Task: estimate the r2SCAN meta-GGA result for CoNi5In2 (I4/mmm).
Answer: net magnetization 0.37 Bohr magnetons per atom

Task: estimate the r2SCAN-L result for N substituting for C (next to 3 Nb and 1 Si) in ZrNb2Si2C5 (P3m1) (1 in 20).
Answer: density of electronic states g(E) within roughly 0.4 eV on either side of the Fermi level 0.292 states/eV per atom

Task: estimate the DFT-LDA result for the (101̄0) facet of Ni₂W (P6/mmm) (10.5 Å film) (remark: doubtful: it includes the strain energy of another functional's geometry).
Answer: γ_surf 3.26 J/m^2

Q: What does HISS+SOC give for antifluorite potassium hexabromoiridate?
A: The calculated band gap is 0.00 eV.